Simulation summary

When antimony substituting for lead in SnPbSSe (Pmc2_1, No. 26) (25% Sb-doped) is calculated with rVV10, the unit-cell edge length a is 4.228 Å, the lattice constant b is 4.392 Å, the c is 11.97 Å, the mean dopant-site bond length (CN = 6) is 3.070 Å and the change in average atomic volume is -0.853 %.
When the (101) surface of La2O2Te (I4/mmm) (7.9 Å film) is calculated with DFT-HSE06, the ionization potential is 3.18 eV.
When IrO2 (P4_2/mnm, No. 136) is calculated with DFT (LDA), the electronic density of states near the Fermi level (within about 0.2 eV) is 0.449 states/eV per atom.
We ran DFT-PBEsol on the (11-20) MgSnN2 surface (R3m, No. 160) (6.8 Å thin film) and found that its CBM depth below vacuum is 4.70 eV.